Computed values

When a free-standing 0.68 nm thick (110) film of tungsten disilicide (WSi$_2$) (I4/mmm) (slab of 3 atomic layers, ordered N adlayer (5.6 atoms/nm²) on the top surface, 300 K, transport along [1$\bar{1}$$\bar{1}$]) is calculated with PBEsol on rescaled r²SCAN geometries (remark: not checked against measurements), the width-normalized ballistic conductance is 6.62 G₀/nm, the ballistic conductance per unit area is 0.753 ×10¹⁵ S/m², the bulk-normalized ballistic conductance per area is 4.49, the relative conductivity σ/σ$_{bulk}$ (constant-τ approximation, same τ for both) is 2.08 and the ballistic conductance normalized to the clean-film value in the same crystallographic direction is 0.897. When a free-standing 0.74 nm thick (111) film of nickel monoaluminide (NiAl) (Pm$\bar{3}$m) (9-atomic-layer slab, Al termination on both surfaces, ordered O overlayer adsorbed on the upper one at a coverage of 7.1 atoms/nm², 300 K, current ∥ [10$\bar{1}$]) is calculated with r²SCAN (remark: not checked against measurements), the conductance per unit width in the ballistic limit (Fermi energy shifted by -0.2 eV) is 5.45 G₀/nm, the conductance per unit width in the ballistic limit (Fermi energy shifted by -0.1 eV) is 4.61 G₀/nm, the conductance per unit width in the ballistic limit (Fermi energy shifted by +0.1 eV) is 5.93 G₀/nm and the conductance per unit width in the ballistic limit (Fermi energy shifted by +0.2 eV) is 6.87 G₀/nm. We ran PBEsol on rescaled r²SCAN geometries on a free-standing 1.77 nm thick (001) film of niobium arsenide (NbAs) (I4$_1$md) (asymmetric slab of 12 atomic layers, ordered H adlayer (8.3 atoms/nm²) on the Nb-terminated top surface, 300 K, transport along the higher-conductivity in-plane <100> direction) (remark: not checked against measurements; functionals differ widely on its moments) and found that its conductance per unit width in the ballistic limit (Fermi energy shifted by -0.2 eV) is 10.0 G₀/nm, its conductance per unit width in the ballistic limit (Fermi energy shifted by -0.1 eV) is 10.3 G₀/nm, its conductance per unit width in the ballistic limit (Fermi energy shifted by +0.1 eV) is 5.55 G₀/nm and its conductance per unit width in the ballistic limit (Fermi energy shifted by +0.2 eV) is 3.70 G₀/nm. When a free-standing 1.81 nm thick (110) film of molybdenum disilicide (MoSi$_2$) (I4/mmm) (slab of 8 atomic layers, ordered O adlayer (5.6 atoms/nm²) on the top surface, 300 K, transport along [1$\bar{1}$$\bar{1}$]) is calculated with RPBE on rescaled r²SCAN geometries (remark: not checked against measurements), the width-normalized ballistic conductance is 5.45 G₀/nm, the ballistic conductance per unit area is 0.231 ×10¹⁵ S/m², the bulk-normalized ballistic conductance per area is 1.59, the relative conductivity σ/σ$_{bulk}$ (constant-τ approximation, same τ for both) is 0.887 and the ballistic conductance normalized to the clean-film value in the same crystallographic direction is 0.794. When a free-standing 2.97 nm thick (111) film of niobium (Nb) (Im$\bar{3}$m) ([1$\bar{2}$1] transport, 31 ML slab, 300 K) is calculated with r²SCAN (remark: not checked against measurements; a slightly lower magnetic state may exist), the width-normalized ballistic conductance is 28.3 G₀/nm, the ballistic conductance per unit area is 0.738 ×10¹⁵ S/m², the bulk-normalized ballistic conductance per area is 0.397 and the relative conductivity σ/σ$_{bulk}$ (constant-τ approximation, same τ for both) is 0.177. When a free-standing 0.42 nm thick (110) film of rhodium aluminide (RhAl) (Pm$\bar{3}$m) ([1$\bar{1}$0] transport, 2 ML slab, 300 K) is calculated with PBEsol + non-self-consistent spin-orbit coupling on rescaled r²SCAN geometries (remark: not checked against measurements), the conductance per unit width in the ballistic limit (Fermi energy shifted by -0.2 eV) is 5.04 G₀/nm, the conductance per unit width in the ballistic limit (Fermi energy shifted by -0.1 eV) is 5.26 G₀/nm, the conductance per unit width in the ballistic limit (Fermi energy shifted by +0.1 eV) is 5.78 G₀/nm and the conductance per unit width in the ballistic limit (Fermi energy shifted by +0.2 eV) is 6.51 G₀/nm. We ran RPBE on rescaled r²SCAN geometries on a free-standing 0.45 nm thick (100) film of ruthenium aluminide (RuAl) (Pm$\bar{3}$m) (conduction along [011] at 300 K, 3 layers of atoms, each face ending in aluminum) (remark: not checked against measurements) and found that its conductance per unit width in the ballistic limit (Fermi energy shifted by -0.2 eV) is 2.27 G₀/nm, its conductance per unit width in the ballistic limit (Fermi energy shifted by -0.1 eV) is 2.85 G₀/nm, its conductance per unit width in the ballistic limit (Fermi energy shifted by +0.1 eV) is 3.56 G₀/nm and its conductance per unit width in the ballistic limit (Fermi energy shifted by +0.2 eV) is 3.97 G₀/nm. We ran RPBE on rescaled r²SCAN geometries on a free-standing 3.1 nm thick (100) film of gold (Au) (Fm$\bar{3}$m) ([001] transport, 15 ML slab, 300 K) (remark: not checked against measurements) and found that its conductance per unit width in the ballistic limit (Fermi energy shifted by -0.2 eV) is 32.4 G₀/nm, its conductance per unit width in the ballistic limit (Fermi energy shifted by -0.1 eV) is 32.9 G₀/nm, its conductance per unit width in the ballistic limit (Fermi energy shifted by +0.1 eV) is 33.0 G₀/nm and its conductance per unit width in the ballistic limit (Fermi energy shifted by +0.2 eV) is 33.3 G₀/nm. We ran PBEsol on rescaled r²SCAN geometries on a free-standing 1.88 nm thick (110) film of cobalt disilicide (CoSi$_2$) (Fm$\bar{3}$m) ([1$\bar{1}$0] transport, 10 ML slab, 300 K) (remark: not checked against measurements) and found that its conductance per unit width in the ballistic limit (Fermi energy shifted by -0.2 eV) is 16.7 G₀/nm, its conductance per unit width in the ballistic limit (Fermi energy shifted by -0.1 eV) is 16.2 G₀/nm, its conductance per unit width in the ballistic limit (Fermi energy shifted by +0.1 eV) is 16.1 G₀/nm and its conductance per unit width in the ballistic limit (Fermi energy shifted by +0.2 eV) is 15.2 G₀/nm. When a free-standing 1.34 nm thick (010) film of NiSi (Pnma) (8 atomic layers, 300 K, current along [001]) is calculated with r²SCAN (remark: not checked against measurements), the conductance per unit width in the ballistic limit (Fermi energy shifted by -0.2 eV) is 6.69 G₀/nm, the conductance per unit width in the ballistic limit (Fermi energy shifted by -0.1 eV) is 8.34 G₀/nm, the conductance per unit width in the ballistic limit (Fermi energy shifted by +0.1 eV) is 7.87 G₀/nm and the conductance per unit width in the ballistic limit (Fermi energy shifted by +0.2 eV) is 7.57 G₀/nm. When a free-standing 4.95 nm thick (111) film of Al3Sc (Pm-3m) (21 atomic layers, 300 K, current along [10-1]) is calculated with RPBE on rescaled r²SCAN geometries (remark: not checked against measurements), the width-normalized ballistic conductance is 25.8 G₀/nm, the ballistic conductance per unit area is 0.398 ×10¹⁵ S/m², the bulk-normalized ballistic conductance per area is 0.709 and the relative conductivity σ/σ$_{bulk}$ (constant-τ approximation, same τ for both) is 0.530. When a free-standing 2.96 nm thick (110) film of Ir-Al compound IrAl (Pm$\bar{3}$m) ([001] transport, 14 ML slab, 300 K) is calculated with RPBE on rescaled r²SCAN geometries (remark: not checked against measurements), the conductance per unit width in the ballistic limit (Fermi energy shifted by -0.2 eV) is 17.8 G₀/nm, the conductance per unit width in the ballistic limit (Fermi energy shifted by -0.1 eV) is 16.6 G₀/nm, the conductance per unit width in the ballistic limit (Fermi energy shifted by +0.1 eV) is 16.0 G₀/nm and the conductance per unit width in the ballistic limit (Fermi energy shifted by +0.2 eV) is 18.0 G₀/nm. We ran PBEsol on rescaled r²SCAN geometries on a free-standing 2.28 nm thick (110) film of copper (Cu) (Fm$\bar{3}$m) ([001] transport, 18 ML slab, 300 K) (remark: not checked against measurements) and found that its width-normalized ballistic conductance is 28.6 G₀/nm, its ballistic conductance per unit area is 0.978 ×10¹⁵ S/m², its bulk-normalized ballistic conductance per area is 0.875 and its relative conductivity σ/σ$_{bulk}$ (constant-τ approximation, same τ for both) is 0.797. When a free-standing 0.45 nm thick (110) film of tungsten (W) (Im$\bar{3}$m) ([1$\bar{1}$$\bar{1}$] transport, 2 ML slab, 300 K) is calculated with RPBE on rescaled r²SCAN geometries (remark: not checked against measurements), the width-normalized ballistic conductance is 8.41 G₀/nm, the ballistic conductance per unit area is 1.44 ×10¹⁵ S/m², the bulk-normalized ballistic conductance per area is 1.67 and the relative conductivity σ/σ$_{bulk}$ (constant-τ approximation, same τ for both) is 1.25. We ran PBEsol + non-self-consistent spin-orbit coupling on rescaled r²SCAN geometries on a free-standing 0.98 nm thick (100) film of Pt-Al compound PtAl (P2$_1$3) (slab of 8 atomic layers ending in Al/Pt on each side, both truncated 0.92 Å above the next Al/Pt plane, 300 K, current flow along the in-plane <100> axis of higher conductance) (remark: not checked against measurements) and found that its width-normalized ballistic conductance is 4.92 G₀/nm, its ballistic conductance per unit area is 0.391 ×10¹⁵ S/m², its bulk-normalized ballistic conductance per area is 1.98 and its relative conductivity σ/σ$_{bulk}$ (constant-τ approximation, same τ for both) is 1.81. When a free-standing 0.62 nm thick (111) film of nickel disilicide (NiSi$_2$) (Fm$\bar{3}$m) (6 atomic layers thick, terminated on each side by Si 0.78 Å above the next Ni plane before relaxation, ordered top-side Cl adsorption at 8×10¹⁴ atoms/cm², [10$\bar{1}$] transport at 300 K) is calculated with PBEsol on rescaled r²SCAN geometries (remark: not checked against measurements), the width-normalized ballistic conductance is 5.55 G₀/nm, the ballistic conductance per unit area is 0.691 ×10¹⁵ S/m², the bulk-normalized ballistic conductance per area is 1.18 and the relative conductivity σ/σ$_{bulk}$ (constant-τ approximation, same τ for both) is 1.08. We ran RPBE on rescaled r²SCAN geometries on a free-standing 0.61 nm thick (111) film of TiN (Fm-3m) (5 atomic layers, both faces Ti-terminated, 300 K, current along [10-1]) (remark: not checked against measurements) and found that its conductance per unit width in the ballistic limit (Fermi energy shifted by -0.2 eV) is 6.43 G₀/nm, its conductance per unit width in the ballistic limit (Fermi energy shifted by -0.1 eV) is 5.57 G₀/nm, its conductance per unit width in the ballistic limit (Fermi energy shifted by +0.1 eV) is 5.13 G₀/nm and its conductance per unit width in the ballistic limit (Fermi energy shifted by +0.2 eV) is 5.60 G₀/nm. We ran RPBE on rescaled r²SCAN geometries on a free-standing 0.84 nm thick (10-10) film of molybdenum phosphide (MoP) (P$\bar{6}$m2) ([0001] transport at 300 K, asymmetrically terminated film of 6 atomic planes, P-terminated top side decorated with ordered N adatoms at an areal density of 9.7 nm⁻²) (remark: not checked against measurements) and found that its conductance per unit width in the ballistic limit (Fermi energy shifted by -0.2 eV) is 6.80 G₀/nm, its conductance per unit width in the ballistic limit (Fermi energy shifted by -0.1 eV) is 6.26 G₀/nm, its conductance per unit width in the ballistic limit (Fermi energy shifted by +0.1 eV) is 7.26 G₀/nm and its conductance per unit width in the ballistic limit (Fermi energy shifted by +0.2 eV) is 7.98 G₀/nm. We ran RPBE on rescaled r²SCAN geometries on a free-standing 0.37 nm thick (101) film of Mo2N (I41/amd) (6 atomic layers, both faces Mo-terminated and cut 0.94 Å above the next Mo/N layer, 300 K, current along [1-1-1]) (remark: not checked against measurements) and found that its conductance per unit width in the ballistic limit (Fermi energy shifted by -0.2 eV) is 4.88 G₀/nm, its conductance per unit width in the ballistic limit (Fermi energy shifted by -0.1 eV) is 4.90 G₀/nm, its conductance per unit width in the ballistic limit (Fermi energy shifted by +0.1 eV) is 4.35 G₀/nm and its conductance per unit width in the ballistic limit (Fermi energy shifted by +0.2 eV) is 4.07 G₀/nm. We ran r²SCAN on a free-standing 0.43 nm thick (001) film of TiSi2 (Fddd) (with a the shortest axis and c the longest, 2 atomic layers, 300 K, current along [100]) (remark: not checked against measurements) and found that its conductance per unit width in the ballistic limit (Fermi energy shifted by -0.2 eV) is 3.72 G₀/nm, its conductance per unit width in the ballistic limit (Fermi energy shifted by -0.1 eV) is 4.21 G₀/nm, its conductance per unit width in the ballistic limit (Fermi energy shifted by +0.1 eV) is 4.38 G₀/nm and its conductance per unit width in the ballistic limit (Fermi energy shifted by +0.2 eV) is 4.13 G₀/nm. We ran r²SCAN on a free-standing 1.76 nm thick (001) film of TaAs (I41md) (12 atomic layers, unlike faces with the top one Ta-terminated, 300 K, current along the less conductive in-plane <100> axis) (remark: not checked against measurements; magnetic here, unlike the bulk, perhaps spuriously) and found that its conductance per unit width in the ballistic limit (Fermi energy shifted by -0.2 eV) is 7.19 G₀/nm, its conductance per unit width in the ballistic limit (Fermi energy shifted by -0.1 eV) is 6.09 G₀/nm, its conductance per unit width in the ballistic limit (Fermi energy shifted by +0.1 eV) is 4.22 G₀/nm and its conductance per unit width in the ballistic limit (Fermi energy shifted by +0.2 eV) is 3.77 G₀/nm. We ran RPBE on rescaled PBEsol geometries on a free-standing 4.07 nm thick (111) film of Pt (Fm-3m) (18 atomic layers, 300 K, current along [1-21]) (remark: not checked against measurements) and found that its conductance per unit width in the ballistic limit (Fermi energy shifted by -0.2 eV) is 92.6 G₀/nm, its conductance per unit width in the ballistic limit (Fermi energy shifted by -0.1 eV) is 97.1 G₀/nm, its conductance per unit width in the ballistic limit (Fermi energy shifted by +0.1 eV) is 75.5 G₀/nm and its conductance per unit width in the ballistic limit (Fermi energy shifted by +0.2 eV) is 62.6 G₀/nm. We ran PBEsol + non-self-consistent spin-orbit coupling on rescaled r²SCAN geometries on a free-standing 2.23 nm thick (110) film of molybdenum (Mo) (Im$\bar{3}$m) ([1$\bar{1}$$\bar{1}$] transport, 10 ML slab, 300 K) (remark: not checked against measurements) and found that its width-normalized ballistic conductance is 37.6 G₀/nm, its ballistic conductance per unit area is 1.32 ×10¹⁵ S/m², its bulk-normalized ballistic conductance per area is 1.03 and its relative conductivity σ/σ$_{bulk}$ (constant-τ approximation, same τ for both) is 0.872. When a free-standing 0.63 nm thick (0001) film of vanadium disilicide (VSi$_2$) (P6$_2$22) ([11$\bar{2}$0] transport, 3 ML slab, 300 K) is calculated with r²SCAN (remark: not checked against measurements; magnetic here, unlike the bulk, perhaps spuriously), the width-normalized ballistic conductance is 1.94 G₀/nm, the ballistic conductance per unit area is 0.237 ×10¹⁵ S/m², the bulk-normalized ballistic conductance per area is 0.582, the relative conductivity σ/σ$_{bulk}$ (constant-τ approximation, same τ for both) is 0.918 and the percentage of ballistic conductance carried by majority-spin electrons is 35 %. We ran RPBE on rescaled r²SCAN geometries on a free-standing 1.12 nm thick (101) film of copper dialuminide (CuAl$_2$) (I4/mcm) ([1$\bar{1}$$\bar{1}$] transport at 300 K, 18 atomic layers, two Al-terminated surfaces with an as-cut outer Al–Cu interlayer distance of 0.34 Å) (remark: not checked against measurements; partly reconstructed from the ideal cut) and found that its conductance per unit width in the ballistic limit (Fermi energy shifted by -0.2 eV) is 8.72 G₀/nm, its conductance per unit width in the ballistic limit (Fermi energy shifted by -0.1 eV) is 8.22 G₀/nm, its conductance per unit width in the ballistic limit (Fermi energy shifted by +0.1 eV) is 8.64 G₀/nm and its conductance per unit width in the ballistic limit (Fermi energy shifted by +0.2 eV) is 8.89 G₀/nm. We ran r²SCAN on a free-standing 0.76 nm thick (10-10) film of TaN (P-6m2) (6 atomic layers, unlike faces with the top one Ta-terminated, 300 K, current along [0001]) (remark: not checked against measurements) and found that its conductance per unit width in the ballistic limit (Fermi energy shifted by -0.2 eV) is 3.25 G₀/nm, its conductance per unit width in the ballistic limit (Fermi energy shifted by -0.1 eV) is 3.69 G₀/nm, its conductance per unit width in the ballistic limit (Fermi energy shifted by +0.1 eV) is 4.58 G₀/nm and its conductance per unit width in the ballistic limit (Fermi energy shifted by +0.2 eV) is 4.97 G₀/nm. When a free-standing 0.66 nm thick (111) film of rhodium (Rh) (Fm$\bar{3}$m) (slab of 3 atomic layers, ordered H adlayer (8 atoms/nm²) on the top surface, 300 K, transport along [10$\bar{1}$]) is calculated with RPBE on rescaled r²SCAN geometries (remark: not checked against measurements; functionals differ widely on its moments), the conductance per unit width in the ballistic limit (Fermi energy shifted by -0.2 eV) is 16.7 G₀/nm, the conductance per unit width in the ballistic limit (Fermi energy shifted by -0.1 eV) is 15.9 G₀/nm, the conductance per unit width in the ballistic limit (Fermi energy shifted by +0.1 eV) is 15.4 G₀/nm and the conductance per unit width in the ballistic limit (Fermi energy shifted by +0.2 eV) is 14.7 G₀/nm. We ran PBEsol + non-self-consistent spin-orbit coupling on rescaled r²SCAN geometries on a free-standing 0.89 nm thick (111) film of Ir (Fm-3m) (4 atomic layers, 300 K, current along [10-1]) (remark: not checked against measurements) and found that its conductance per unit width in the ballistic limit (Fermi energy shifted by -0.2 eV) is 19.6 G₀/nm, its conductance per unit width in the ballistic limit (Fermi energy shifted by -0.1 eV) is 18.7 G₀/nm, its conductance per unit width in the ballistic limit (Fermi energy shifted by +0.1 eV) is 17.5 G₀/nm and its conductance per unit width in the ballistic limit (Fermi energy shifted by +0.2 eV) is 18.0 G₀/nm. We ran PBEsol on rescaled r²SCAN geometries on a free-standing 0.54 nm thick (010) film of platinum silicide (PtSi) (Pnma) ([100] transport, 3 ML slab, 300 K) (remark: not checked against measurements) and found that its width-normalized ballistic conductance is 3.65 G₀/nm, its ballistic conductance per unit area is 0.525 ×10¹⁵ S/m², its bulk-normalized ballistic conductance per area is 1.17 and its relative conductivity σ/σ$_{bulk}$ (constant-τ approximation, same τ for both) is 0.762. When a free-standing 0.47 nm thick (110) film of Ta (Im-3m) (2 atomic layers, 300 K, current along [1-1-1]) is calculated with RPBE on rescaled r²SCAN geometries (remark: not checked against measurements), the width-normalized ballistic conductance is 10.5 G₀/nm, the ballistic conductance per unit area is 1.72 ×10¹⁵ S/m², the bulk-normalized ballistic conductance per area is 1.02 and the relative conductivity σ/σ$_{bulk}$ (constant-τ approximation, same τ for both) is 0.881. We ran r²SCAN on a free-standing 0.7 nm thick (10-10) film of ruthenium (Ru) (P6$_3$/mmc) (atomic layers: 6, termination: Ru on both faces, cut 0.78 Å above the adjacent layer, top-face adsorbate: ordered N, 8.7 at./nm², temperature: 300 K, transport direction: [1$\bar{2}$10]) (remark: not checked against measurements; magnetic here, unlike the bulk, perhaps spuriously; functionals differ widely on its moments) and found that its conductance per unit width in the ballistic limit (Fermi energy shifted by -0.2 eV) is 10.5 G₀/nm, its conductance per unit width in the ballistic limit (Fermi energy shifted by -0.1 eV) is 11.0 G₀/nm, its conductance per unit width in the ballistic limit (Fermi energy shifted by +0.1 eV) is 11.4 G₀/nm and its conductance per unit width in the ballistic limit (Fermi energy shifted by +0.2 eV) is 11.6 G₀/nm. We ran RPBE on rescaled r²SCAN geometries on a free-standing 3.08 nm thick (100) film of silver (Ag) (Fm$\bar{3}$m) ([011] transport, 15 ML slab, 300 K) (remark: not checked against measurements) and found that its width-normalized ballistic conductance is 33.9 G₀/nm, its ballistic conductance per unit area is 0.832 ×10¹⁵ S/m², its bulk-normalized ballistic conductance per area is 0.960 and its relative conductivity σ/σ$_{bulk}$ (constant-τ approximation, same τ for both) is 0.916.